1. rhombohedral F3LiMn (R3c, #161): a switching path (energies and Berry phases in r²SCAN+U) intrinsic ferroelectric switching field E_sw 13.8 MV/cm